Computed values

* Fr2CuF5 in P4/mmm: r2SCAN+SOC (remark: doubtful: the average over energy may be far from the value at the Fermi level itself, and can even change the other way) density of states within about 0.2 eV of the Fermi energy 0.376 states/eV per atom
* SmMn2Ge2 in I4/mmm: r²SCAN density of states within about 0.2 eV of the Fermi energy 1.222 states/eV per atom, spin polarization P close to the Fermi level 62.17 %, largest local magnetic moment (spin contribution) 5.346 μB
* Mo2NiAs in P21/m: r²SCAN density of states within about 0.2 eV of the Fermi energy 0.521 states/eV per atom
* Co3Rh5 in P4/mmm: HSE density of states within about 0.2 eV of the Fermi energy 0.529 states/eV per atom, spin polarization P close to the Fermi level -48.42 %, largest local magnetic moment (spin contribution) 2.308 μB